Relaxed structures from a DFT study of CHOH adsorbed on Ir(111) precovered with 1.9 hfac per nm²

They can include metastable forms and reference structures, such as a clean host or a free molecule. Learned potentials proposed many of the starting structures, and made any amorphous part.

A slab (C16F18H5Ir150O7), relaxed in rev-vdW-DF2 with the first 100 atoms held:
196
Lattice="13.643 0 0 -6.8215 11.8152 0 0 0 30" pbc="T T F"
Ir 1.364 0.788 6
Ir 4.093 0.788 6
Ir 6.821 0.788 6
Ir 9.55 0.788 6
Ir 12.279 0.788 6
Ir 0 3.151 6
Ir 2.729 3.151 6
Ir 5.457 3.151 6
Ir 8.186 3.151 6
Ir 10.914 3.151 6
Ir -1.364 5.514 6
Ir 1.364 5.514 6
Ir 4.093 5.514 6
Ir 6.822 5.514 6
Ir 9.55 5.514 6
Ir -2.729 7.877 6
Ir 0 7.877 6
Ir 2.729 7.877 6
Ir 5.457 7.877 6
Ir 8.186 7.877 6
Ir -4.093 10.24 6
Ir -1.364 10.24 6
Ir 1.364 10.24 6
Ir 4.093 10.24 6
Ir 6.822 10.24 6
Ir 0 0 8.228
Ir 2.729 0 8.228
Ir 5.457 0 8.228
Ir 8.186 0 8.228
Ir 10.914 0 8.228
Ir -1.364 2.363 8.228
Ir 1.364 2.363 8.228
Ir 4.093 2.363 8.228
Ir 6.822 2.363 8.228
Ir 9.55 2.363 8.228
Ir -2.729 4.726 8.228
Ir 0 4.726 8.228
Ir 2.729 4.726 8.228
Ir 5.457 4.726 8.228
Ir 8.186 4.726 8.228
Ir -4.093 7.089 8.228
Ir -1.364 7.089 8.228
Ir 1.364 7.089 8.228
Ir 4.093 7.089 8.228
Ir 6.821 7.089 8.228
Ir -5.457 9.452 8.228
Ir -2.729 9.452 8.228
Ir 0 9.452 8.228
Ir 2.729 9.452 8.228
Ir 5.457 9.452 8.228
Ir 0 1.575 10.456
Ir 2.729 1.575 10.456
Ir 5.457 1.575 10.456
Ir 8.186 1.575 10.456
Ir 10.914 1.575 10.456
Ir -1.364 3.938 10.456
Ir 1.364 3.938 10.456
Ir 4.093 3.938 10.456
Ir 6.822 3.938 10.456
Ir 9.55 3.938 10.456
Ir -2.729 6.301 10.456
Ir 0 6.301 10.456
Ir 2.729 6.301 10.456
Ir 5.457 6.301 10.456
Ir 8.186 6.301 10.456
Ir -4.093 8.665 10.456
Ir -1.364 8.665 10.456
Ir 1.364 8.665 10.456
Ir 4.093 8.665 10.456
Ir 6.821 8.665 10.456
Ir -5.457 11.027 10.456
Ir -2.729 11.027 10.456
Ir 0 11.027 10.456
Ir 2.729 11.027 10.456
Ir 5.457 11.027 10.456
Ir 1.364 0.788 12.684
Ir 4.093 0.788 12.684
Ir 6.821 0.788 12.684
Ir 9.55 0.788 12.684
Ir 12.279 0.788 12.684
Ir 0 3.151 12.684
Ir 2.729 3.151 12.684
Ir 5.457 3.151 12.684
Ir 8.186 3.151 12.684
Ir 10.914 3.151 12.684
Ir -1.364 5.514 12.684
Ir 1.364 5.514 12.684
Ir 4.093 5.514 12.684
Ir 6.822 5.514 12.684
Ir 9.55 5.514 12.684
Ir -2.729 7.877 12.684
Ir 0 7.877 12.684
Ir 2.729 7.877 12.684
Ir 5.457 7.877 12.684
Ir 8.186 7.877 12.684
Ir -4.093 10.24 12.684
Ir -1.364 10.24 12.684
Ir 1.364 10.24 12.684
Ir 4.093 10.24 12.684
Ir 6.822 10.24 12.684
Ir 2.74 0.007 14.896
Ir 5.455 0.005 14.909
Ir 8.188 0.018 14.923
Ir 10.912 0.009 14.892
Ir 13.637 0 14.884
Ir 1.365 2.365 14.892
Ir 4.132 2.356 14.902
Ir 9.552 2.377 14.908
Ir -0.01 4.713 14.904
Ir 2.737 4.729 14.905
Ir 5.472 4.73 14.925
Ir 8.184 4.712 14.921
Ir 10.915 4.712 14.91
Ir -1.367 7.09 14.886
Ir 1.376 7.085 14.892
Ir 4.081 7.085 14.908
Ir 6.815 7.074 14.898
Ir 9.544 7.093 14.881
Ir 0.009 9.445 14.91
Ir 2.728 9.435 14.919
Ir 5.438 9.442 14.898
Ir -5.455 9.477 14.921
Ir -2.724 9.492 14.918
Ir -1.351 2.354 14.963
Ir 6.833 2.368 14.97
Ir -0.022 6.304 17.041
Ir 6.836 8.671 17.049
Ir 0.002 10.991 17.047
Ir -0.008 1.524 17.119
Ir 8.198 1.519 17.116
Ir 2.717 1.629 17.09
Ir 5.43 1.571 17.115
Ir -1.329 3.934 17.125
Ir 4.068 3.937 17.053
Ir 1.368 3.954 17.06
Ir 9.562 3.979 17.148
Ir -2.732 6.346 17.054
Ir 5.494 6.32 17.067
Ir 8.211 6.324 17.065
Ir -4.096 8.654 17.072
Ir -1.383 8.653 17.067
Ir 1.352 8.667 17.128
Ir -5.519 10.994 17.089
Ir 2.74 10.991 17.062
Ir 5.415 11.003 17.064
Ir 10.889 1.56 17.183
Ir 2.696 6.278 17.166
Ir 4.12 8.629 17.233
Ir 6.808 3.96 17.325
Ir -2.748 11.019 17.33
O 1.004 0.395 18.835
C 2.3 0.959 19.026
O 5.365 6.767 19.044
O 5.325 1.197 19.117
O 8.731 1.427 19.057
C 10.018 1.942 19.103
C 4.274 7.637 19.14
C 9.875 3.478 19.235
C 6.638 3.806 19.243
O -1.478 4.245 19.2
C 2.991 6.765 19.244
O 1.196 8.386 19.215
C 4.71 0.02 19.309
C -3.538 11.653 19.257
H 6.969 2.856 19.706
C 10.995 4.268 19.675
H 8.984 3.705 19.828
H 5.819 5.508 19.763
H 3.209 5.861 19.832
C 1.811 7.445 19.763
H -3.94 10.801 19.818
F -0.012 10.885 19.942
F 1.167 2.825 20.025
O 6.176 4.613 20.136
C 2.209 1.975 20.182
F 5.59 9.361 20.178
F 3.891 11.77 20.232
C 10.746 1.296 20.297
F 3.328 2.723 20.307
F -1.8 9.675 20.33
C -1.324 10.938 20.275
F 12.04 1.681 20.382
C 4.553 8.52 20.372
F -2.259 6.453 20.542
F 3.47 9.251 20.722
C -2.821 5.265 20.847
F 0.684 5.712 20.879
F 9.521 5.484 21.133
C 1.21 6.944 21.097
F 2.023 1.323 21.357
F 4.869 7.737 21.439
F 10.142 1.666 21.46
F -1.402 11.462 21.52
F 0.25 7.753 21.551
F -2.219 4.778 21.95
F 2.165 6.825 22.041

A slab (C16F18H5Ir150O7), relaxed in rev-vdW-DF2 with the first 100 atoms held:
196
Lattice="13.643 0 0 -6.8215 11.8152 0 0 0 30" pbc="T T F"
Ir 1.364 0.788 6
Ir 4.093 0.788 6
Ir 6.821 0.788 6
Ir 9.55 0.788 6
Ir 12.279 0.788 6
Ir 0 3.151 6
Ir 2.729 3.151 6
Ir 5.457 3.151 6
Ir 8.186 3.151 6
Ir 10.914 3.151 6
Ir -1.364 5.514 6
Ir 1.364 5.514 6
Ir 4.093 5.514 6
Ir 6.822 5.514 6
Ir 9.55 5.514 6
Ir -2.729 7.877 6
Ir 0 7.877 6
Ir 2.729 7.877 6
Ir 5.457 7.877 6
Ir 8.186 7.877 6
Ir -4.093 10.24 6
Ir -1.364 10.24 6
Ir 1.364 10.24 6
Ir 4.093 10.24 6
Ir 6.822 10.24 6
Ir 0 0 8.228
Ir 2.729 0 8.228
Ir 5.457 0 8.228
Ir 8.186 0 8.228
Ir 10.914 0 8.228
Ir -1.364 2.363 8.228
Ir 1.364 2.363 8.228
Ir 4.093 2.363 8.228
Ir 6.822 2.363 8.228
Ir 9.55 2.363 8.228
Ir -2.729 4.726 8.228
Ir 0 4.726 8.228
Ir 2.729 4.726 8.228
Ir 5.457 4.726 8.228
Ir 8.186 4.726 8.228
Ir -4.093 7.089 8.228
Ir -1.364 7.089 8.228
Ir 1.364 7.089 8.228
Ir 4.093 7.089 8.228
Ir 6.821 7.089 8.228
Ir -5.457 9.452 8.228
Ir -2.729 9.452 8.228
Ir 0 9.452 8.228
Ir 2.729 9.452 8.228
Ir 5.457 9.452 8.228
Ir 0 1.575 10.456
Ir 2.729 1.575 10.456
Ir 5.457 1.575 10.456
Ir 8.186 1.575 10.456
Ir 10.914 1.575 10.456
Ir -1.364 3.938 10.456
Ir 1.364 3.938 10.456
Ir 4.093 3.938 10.456
Ir 6.822 3.938 10.456
Ir 9.55 3.938 10.456
Ir -2.729 6.301 10.456
Ir 0 6.301 10.456
Ir 2.729 6.301 10.456
Ir 5.457 6.301 10.456
Ir 8.186 6.301 10.456
Ir -4.093 8.665 10.456
Ir -1.364 8.665 10.456
Ir 1.364 8.665 10.456
Ir 4.093 8.665 10.456
Ir 6.821 8.665 10.456
Ir -5.457 11.027 10.456
Ir -2.729 11.027 10.456
Ir 0 11.027 10.456
Ir 2.729 11.027 10.456
Ir 5.457 11.027 10.456
Ir 1.364 0.788 12.684
Ir 4.093 0.788 12.684
Ir 6.821 0.788 12.684
Ir 9.55 0.788 12.684
Ir 12.279 0.788 12.684
Ir 0 3.151 12.684
Ir 2.729 3.151 12.684
Ir 5.457 3.151 12.684
Ir 8.186 3.151 12.684
Ir 10.914 3.151 12.684
Ir -1.364 5.514 12.684
Ir 1.364 5.514 12.684
Ir 4.093 5.514 12.684
Ir 6.822 5.514 12.684
Ir 9.55 5.514 12.684
Ir -2.729 7.877 12.684
Ir 0 7.877 12.684
Ir 2.729 7.877 12.684
Ir 5.457 7.877 12.684
Ir 8.186 7.877 12.684
Ir -4.093 10.24 12.684
Ir -1.364 10.24 12.684
Ir 1.364 10.24 12.684
Ir 4.093 10.24 12.684
Ir 6.822 10.24 12.684
Ir 2.74 0.007 14.896
Ir 5.455 0.005 14.909
Ir 8.188 0.017 14.923
Ir 10.912 0.009 14.893
Ir 13.637 0 14.884
Ir 1.365 2.365 14.892
Ir 4.132 2.356 14.902
Ir 9.552 2.376 14.907
Ir -0.01 4.713 14.905
Ir 2.737 4.729 14.905
Ir 5.472 4.73 14.925
Ir 8.184 4.712 14.921
Ir 10.915 4.712 14.91
Ir -1.367 7.09 14.886
Ir 1.376 7.085 14.892
Ir 4.081 7.085 14.908
Ir 6.815 7.074 14.898
Ir 9.544 7.093 14.881
Ir 0.009 9.444 14.91
Ir 2.728 9.435 14.919
Ir 5.438 9.442 14.898
Ir -5.455 9.477 14.921
Ir -2.724 9.492 14.918
Ir -1.351 2.354 14.963
Ir 6.833 2.369 14.97
Ir -0.022 6.304 17.042
Ir 6.836 8.671 17.049
Ir 0.002 10.991 17.047
Ir -0.008 1.523 17.119
Ir 8.197 1.52 17.116
Ir 2.717 1.629 17.09
Ir 5.43 1.571 17.115
Ir -1.329 3.935 17.126
Ir 4.068 3.937 17.053
Ir 1.368 3.954 17.06
Ir 9.563 3.978 17.148
Ir -2.732 6.345 17.055
Ir 5.494 6.32 17.066
Ir 8.212 6.324 17.065
Ir -4.096 8.654 17.073
Ir -1.383 8.653 17.068
Ir 1.352 8.667 17.128
Ir -5.519 10.993 17.088
Ir 2.74 10.991 17.062
Ir 5.415 11.002 17.064
Ir 10.888 1.559 17.185
Ir 2.696 6.277 17.166
Ir 4.121 8.629 17.233
Ir 6.808 3.96 17.325
Ir -2.748 11.019 17.329
O 1.003 0.394 18.835
C 2.3 0.959 19.026
O 5.367 6.767 19.044
O 5.325 1.197 19.118
O 8.727 1.433 19.058
C 10.015 1.941 19.103
C 4.275 7.637 19.14
C 9.881 3.482 19.233
C 6.643 3.808 19.243
O -1.47 4.238 19.2
C 2.993 6.765 19.244
O 1.198 8.386 19.215
C 4.71 0.02 19.309
C -3.539 11.653 19.257
H 6.978 2.86 19.707
C 11.013 4.245 19.695
H 8.993 3.709 19.83
H 5.822 5.509 19.763
H 3.213 5.86 19.831
C 1.812 7.443 19.762
H -3.939 10.801 19.818
F -0.014 10.886 19.946
F 1.166 2.824 20.025
O 6.182 4.616 20.136
C 2.207 1.973 20.183
F 5.591 9.359 20.181
F 3.873 11.767 20.237
C 10.74 1.293 20.298
F 3.326 2.72 20.311
F -1.802 9.675 20.329
C -1.326 10.938 20.276
F 12.037 1.666 20.379
C 4.554 8.518 20.373
F -2.285 6.414 20.608
F 3.471 9.248 20.725
C -2.772 5.193 20.912
F 0.692 5.703 20.875
C 1.209 6.939 21.094
F 9.584 5.343 21.287
F 2.019 1.32 21.357
F 4.871 7.734 21.438
F 10.141 1.672 21.461
F 0.241 7.741 21.543
F -1.406 11.461 21.521
F -2.078 4.703 21.956
F 2.16 6.828 22.043

A slab (C16F18H5Ir150O7), relaxed in rev-vdW-DF2 with the first 100 atoms held:
196
Lattice="13.643 0 0 -6.8215 11.8152 0 0 0 30" pbc="T T F"
Ir 1.364 0.788 6
Ir 4.093 0.788 6
Ir 6.821 0.788 6
Ir 9.55 0.788 6
Ir 12.279 0.788 6
Ir 0 3.151 6
Ir 2.729 3.151 6
Ir 5.457 3.151 6
Ir 8.186 3.151 6
Ir 10.914 3.151 6
Ir -1.364 5.514 6
Ir 1.364 5.514 6
Ir 4.093 5.514 6
Ir 6.822 5.514 6
Ir 9.55 5.514 6
Ir -2.729 7.877 6
Ir 0 7.877 6
Ir 2.729 7.877 6
Ir 5.457 7.877 6
Ir 8.186 7.877 6
Ir -4.093 10.24 6
Ir -1.364 10.24 6
Ir 1.364 10.24 6
Ir 4.093 10.24 6
Ir 6.822 10.24 6
Ir 0 0 8.228
Ir 2.729 0 8.228
Ir 5.457 0 8.228
Ir 8.186 0 8.228
Ir 10.914 0 8.228
Ir -1.364 2.363 8.228
Ir 1.364 2.363 8.228
Ir 4.093 2.363 8.228
Ir 6.822 2.363 8.228
Ir 9.55 2.363 8.228
Ir -2.729 4.726 8.228
Ir 0 4.726 8.228
Ir 2.729 4.726 8.228
Ir 5.457 4.726 8.228
Ir 8.186 4.726 8.228
Ir -4.093 7.089 8.228
Ir -1.364 7.089 8.228
Ir 1.364 7.089 8.228
Ir 4.093 7.089 8.228
Ir 6.821 7.089 8.228
Ir -5.457 9.452 8.228
Ir -2.729 9.452 8.228
Ir 0 9.452 8.228
Ir 2.729 9.452 8.228
Ir 5.457 9.452 8.228
Ir 0 1.575 10.456
Ir 2.729 1.575 10.456
Ir 5.457 1.575 10.456
Ir 8.186 1.575 10.456
Ir 10.914 1.575 10.456
Ir -1.364 3.938 10.456
Ir 1.364 3.938 10.456
Ir 4.093 3.938 10.456
Ir 6.822 3.938 10.456
Ir 9.55 3.938 10.456
Ir -2.729 6.301 10.456
Ir 0 6.301 10.456
Ir 2.729 6.301 10.456
Ir 5.457 6.301 10.456
Ir 8.186 6.301 10.456
Ir -4.093 8.665 10.456
Ir -1.364 8.665 10.456
Ir 1.364 8.665 10.456
Ir 4.093 8.665 10.456
Ir 6.821 8.665 10.456
Ir -5.457 11.027 10.456
Ir -2.729 11.027 10.456
Ir 0 11.027 10.456
Ir 2.729 11.027 10.456
Ir 5.457 11.027 10.456
Ir 1.364 0.788 12.684
Ir 4.093 0.788 12.684
Ir 6.821 0.788 12.684
Ir 9.55 0.788 12.684
Ir 12.279 0.788 12.684
Ir 0 3.151 12.684
Ir 2.729 3.151 12.684
Ir 5.457 3.151 12.684
Ir 8.186 3.151 12.684
Ir 10.914 3.151 12.684
Ir -1.364 5.514 12.684
Ir 1.364 5.514 12.684
Ir 4.093 5.514 12.684
Ir 6.822 5.514 12.684
Ir 9.55 5.514 12.684
Ir -2.729 7.877 12.684
Ir 0 7.877 12.684
Ir 2.729 7.877 12.684
Ir 5.457 7.877 12.684
Ir 8.186 7.877 12.684
Ir -4.093 10.24 12.684
Ir -1.364 10.24 12.684
Ir 1.364 10.24 12.684
Ir 4.093 10.24 12.684
Ir 6.822 10.24 12.684
Ir 2.737 0.02 14.927
Ir 5.449 0.001 14.913
Ir 13.63 0.008 14.936
Ir -1.345 2.369 14.919
Ir 1.369 2.371 14.91
Ir 6.808 2.36 14.935
Ir 9.549 2.35 14.882
Ir -2.715 4.717 14.904
Ir 0.004 4.719 14.896
Ir 2.742 4.711 14.929
Ir 5.461 4.722 14.914
Ir 8.178 4.725 14.901
Ir -1.364 7.105 14.901
Ir 1.378 7.094 14.883
Ir 4.102 7.077 14.89
Ir 6.817 7.072 14.913
Ir 9.535 7.08 14.903
Ir 5.448 9.449 14.901
Ir -2.725 9.459 14.897
Ir -0.012 9.467 14.915
Ir 2.735 9.459 14.898
Ir 8.18 9.457 14.883
Ir 1.347 11.813 14.894
Ir 4.087 11.808 14.9
Ir 4.098 2.365 14.978
Ir 9.562 3.915 17.046
Ir -2.73 6.299 17.043
Ir 0.009 6.323 17.042
Ir -4.119 8.665 17.048
Ir 2.731 1.533 17.111
Ir 5.505 1.599 17.116
Ir 8.255 1.56 17.059
Ir 10.923 1.582 17.071
Ir -1.396 3.938 17.126
Ir 1.341 3.991 17.147
Ir 4.059 3.971 17.114
Ir 8.201 6.334 17.124
Ir 2.705 6.359 17.06
Ir -1.356 8.637 17.124
Ir 1.334 8.656 17.063
Ir 6.819 8.657 17.069
Ir -5.462 10.983 17.058
Ir 5.507 11.055 17.106
Ir 0.039 1.58 17.201
Ir 6.867 3.948 17.157
Ir 5.434 6.317 17.173
Ir 4.075 8.684 17.186
Ir -2.746 10.984 17.155
Ir 0.007 11.049 17.18
Ir 2.732 11.011 17.184
C 3.613 9.987 18.725
O 5.878 1.203 19.05
O 4.198 4.522 19.045
O 2.245 1.454 19.055
C 0.956 1.953 19.12
C 5.293 5.367 19.105
C -0.748 11.651 19.111
C 1.08 3.498 19.234
O -1.228 4.22 19.212
C 6.546 4.458 19.235
O 8.359 6.057 19.209
O -1.668 8.634 19.208
O 4.77 10.708 19.212
C -2.157 11.002 19.235
H 3.013 9.614 19.568
C -0.07 4.246 19.702
C 7.787 5.045 19.694
C -2.246 9.635 19.706
H 5.354 10.11 19.731
H 6.283 3.546 19.789
H 1.997 3.754 19.784
H -2.822 11.681 19.789
F 8.176 0.241 20.199
F 3.882 6.966 20.213
F -6.489 11.736 20.23
C 0.271 1.275 20.322
C 5.07 6.325 20.294
C 0.194 11.376 20.301
F 12.614 1.623 20.446
F 6.039 7.277 20.386
F 0.499 10.056 20.422
F 1.209 5.94 20.767
F -4.32 9.953 20.823
F 8.427 3.075 20.875
C 8.505 4.423 20.918
C 0.1 5.179 20.927
C -3.125 9.327 20.944
F 9.797 4.774 20.957
F -0.953 5.989 21.081
F -3.346 8.014 21.078
F 0.894 1.616 21.477
F 5.075 5.639 21.462
F -0.394 11.757 21.463
F 0.253 4.446 22.05
F 7.908 4.845 22.055
F -2.524 9.783 22.063

A slab (C16F18H5Ir150O7), relaxed in rev-vdW-DF2 with the first 100 atoms held:
196
Lattice="13.643 0 0 -6.8215 11.8152 0 0 0 30" pbc="T T F"
Ir 1.364 0.788 6
Ir 4.093 0.788 6
Ir 6.821 0.788 6
Ir 9.55 0.788 6
Ir 12.279 0.788 6
Ir 0 3.151 6
Ir 2.729 3.151 6
Ir 5.457 3.151 6
Ir 8.186 3.151 6
Ir 10.914 3.151 6
Ir -1.364 5.514 6
Ir 1.364 5.514 6
Ir 4.093 5.514 6
Ir 6.822 5.514 6
Ir 9.55 5.514 6
Ir -2.729 7.877 6
Ir 0 7.877 6
Ir 2.729 7.877 6
Ir 5.457 7.877 6
Ir 8.186 7.877 6
Ir -4.093 10.24 6
Ir -1.364 10.24 6
Ir 1.364 10.24 6
Ir 4.093 10.24 6
Ir 6.822 10.24 6
Ir 0 0 8.228
Ir 2.729 0 8.228
Ir 5.457 0 8.228
Ir 8.186 0 8.228
Ir 10.914 0 8.228
Ir -1.364 2.363 8.228
Ir 1.364 2.363 8.228
Ir 4.093 2.363 8.228
Ir 6.822 2.363 8.228
Ir 9.55 2.363 8.228
Ir -2.729 4.726 8.228
Ir 0 4.726 8.228
Ir 2.729 4.726 8.228
Ir 5.457 4.726 8.228
Ir 8.186 4.726 8.228
Ir -4.093 7.089 8.228
Ir -1.364 7.089 8.228
Ir 1.364 7.089 8.228
Ir 4.093 7.089 8.228
Ir 6.821 7.089 8.228
Ir -5.457 9.452 8.228
Ir -2.729 9.452 8.228
Ir 0 9.452 8.228
Ir 2.729 9.452 8.228
Ir 5.457 9.452 8.228
Ir 0 1.575 10.456
Ir 2.729 1.575 10.456
Ir 5.457 1.575 10.456
Ir 8.186 1.575 10.456
Ir 10.914 1.575 10.456
Ir -1.364 3.938 10.456
Ir 1.364 3.938 10.456
Ir 4.093 3.938 10.456
Ir 6.822 3.938 10.456
Ir 9.55 3.938 10.456
Ir -2.729 6.301 10.456
Ir 0 6.301 10.456
Ir 2.729 6.301 10.456
Ir 5.457 6.301 10.456
Ir 8.186 6.301 10.456
Ir -4.093 8.665 10.456
Ir -1.364 8.665 10.456
Ir 1.364 8.665 10.456
Ir 4.093 8.665 10.456
Ir 6.821 8.665 10.456
Ir -5.457 11.027 10.456
Ir -2.729 11.027 10.456
Ir 0 11.027 10.456
Ir 2.729 11.027 10.456
Ir 5.457 11.027 10.456
Ir 1.364 0.788 12.684
Ir 4.093 0.788 12.684
Ir 6.821 0.788 12.684
Ir 9.55 0.788 12.684
Ir 12.279 0.788 12.684
Ir 0 3.151 12.684
Ir 2.729 3.151 12.684
Ir 5.457 3.151 12.684
Ir 8.186 3.151 12.684
Ir 10.914 3.151 12.684
Ir -1.364 5.514 12.684
Ir 1.364 5.514 12.684
Ir 4.093 5.514 12.684
Ir 6.822 5.514 12.684
Ir 9.55 5.514 12.684
Ir -2.729 7.877 12.684
Ir 0 7.877 12.684
Ir 2.729 7.877 12.684
Ir 5.457 7.877 12.684
Ir 8.186 7.877 12.684
Ir -4.093 10.24 12.684
Ir -1.364 10.24 12.684
Ir 1.364 10.24 12.684
Ir 4.093 10.24 12.684
Ir 6.822 10.24 12.684
Ir 2.74 0.007 14.896
Ir 5.455 0.005 14.909
Ir 8.188 0.017 14.923
Ir 10.912 0.009 14.892
Ir 13.637 0 14.884
Ir 1.365 2.365 14.892
Ir 4.132 2.356 14.902
Ir 9.552 2.376 14.907
Ir -0.01 4.713 14.905
Ir 2.737 4.729 14.905
Ir 5.472 4.73 14.925
Ir 8.184 4.712 14.921
Ir 10.915 4.712 14.91
Ir -1.367 7.09 14.886
Ir 1.376 7.085 14.892
Ir 4.081 7.085 14.908
Ir 6.815 7.074 14.898
Ir 9.544 7.093 14.881
Ir 0.009 9.444 14.91
Ir 2.728 9.435 14.918
Ir 5.438 9.442 14.898
Ir -5.455 9.477 14.921
Ir -2.724 9.492 14.918
Ir -1.351 2.354 14.963
Ir 6.833 2.368 14.97
Ir -0.022 6.304 17.042
Ir 6.836 8.671 17.049
Ir 0.002 10.991 17.047
Ir -0.008 1.523 17.119
Ir 8.197 1.52 17.115
Ir 2.717 1.629 17.09
Ir 5.43 1.571 17.115
Ir -1.329 3.936 17.127
Ir 4.069 3.937 17.053
Ir 1.368 3.954 17.06
Ir 9.564 3.978 17.148
Ir -2.732 6.344 17.055
Ir 5.494 6.32 17.066
Ir 8.212 6.323 17.065
Ir -4.096 8.654 17.072
Ir -1.383 8.653 17.068
Ir 1.352 8.667 17.128
Ir -5.519 10.993 17.088
Ir 2.74 10.991 17.062
Ir 5.416 11.002 17.064
Ir 10.888 1.558 17.185
Ir 2.696 6.277 17.165
Ir 4.121 8.629 17.233
Ir 6.808 3.96 17.325
Ir -2.748 11.019 17.329
O 1.003 0.394 18.835
C 2.3 0.959 19.026
O 5.367 6.766 19.044
O 5.325 1.197 19.118
O 8.726 1.434 19.058
C 10.014 1.94 19.102
C 4.275 7.636 19.14
C 9.883 3.483 19.232
C 6.643 3.808 19.243
O -1.467 4.236 19.2
C 2.992 6.765 19.244
O 1.198 8.385 19.215
C 4.71 0.02 19.309
C -3.539 11.653 19.256
H 6.978 2.86 19.707
C 11.019 4.237 19.701
H 8.996 3.71 19.831
H 5.82 5.509 19.763
H 3.212 5.859 19.831
C 1.812 7.442 19.762
H -3.939 10.8 19.818
F -0.014 10.885 19.946
F 1.165 2.823 20.026
O 6.181 4.615 20.136
C 2.207 1.973 20.183
F 5.59 9.359 20.181
F 3.869 11.766 20.238
C 10.738 1.291 20.298
F 3.326 2.72 20.31
F -1.802 9.674 20.328
C -1.326 10.937 20.275
F 12.036 1.663 20.38
C 4.554 8.518 20.373
F -2.296 6.4 20.632
F 3.471 9.248 20.724
C -2.757 5.166 20.933
F 0.7 5.699 20.875
C 1.208 6.938 21.093
F 9.604 5.29 21.336
F 2.02 1.319 21.357
F 4.87 7.733 21.438
F 10.14 1.672 21.461
F 0.234 7.735 21.538
F -1.406 11.46 21.521
F -2.033 4.677 21.957
F 2.158 6.834 22.044
